We ran HSE06 on Bi2AuHgAs2 (Pm) and found that its volume is 26.2 Å³/atom.
We ran r2SCAN on Li3PO4 (P-3m1) (remark: doubtful) and found that its hole mass (harmonic mean over directions) is 3.242 m_e.
We ran PBEsol on Na3Rb2CsSb2 (R-3m) and found that its formation energy is -0.37 eV/atom.
When InPt2Mg (Pmm2) is calculated with PET-OMat-S (machine-learned potential), the lowest optical phonon at the zone centre (negative if imaginary) is 17.92 cm⁻¹.
We ran PBEsol on GaRb4I5 (I4) and found that its bulk modulus is 11 GPa.
When Al4PBiSb2 (P-4m2) is calculated with LDA, the volume is 26.9 Å³/atom.
When hexagonal close-packed lutetium (+3% biaxial strain in the (11-20) plane, other dimensions held) is calculated with r2SCAN, the lowest optical phonon at the zone centre (negative if imaginary) is 63.69 cm⁻¹, the electron-phonon coupling constant λ is 0.678 and the electrons' mean free path at 300 K is 2.122 nm. In experiments on unstrained Lu (P63/mmc), the electron–phonon coupling constant is 0.31.
We ran PBEsol on Au2RbPSe4 (I222) (remark: without LO-TO splitting) and found that its highest zone-center phonon is 409 cm-1.
When Ga4NP2As (Pmm2) is calculated with r2SCAN, the calculated band gap is 0.60 eV.
We ran rev-vdW-DF2 on RuMoTi (P4/nmm) and found that its density of states within about 0.2 eV of the Fermi level is 0.757 states/eV per atom.
When cotunnite-type lead bromide (Pnma) is calculated with PET-OMAD-S (machine-learned potential), the shear modulus (Hill average) is 5.87 GPa, the Young's modulus (Hill average) is 16.04 GPa, the Poisson's ratio (Hill average) is 0.366, the longitudinal speed of sound in a polycrystal is 2.022 km/s, the transverse speed of sound in a polycrystal is 0.931 km/s and the elastic Debye temperature is 100.5 K.
We ran PBEsol on ZnTl2SiP4 (I-42m) and found that its electron effective mass is 0.05 m_e.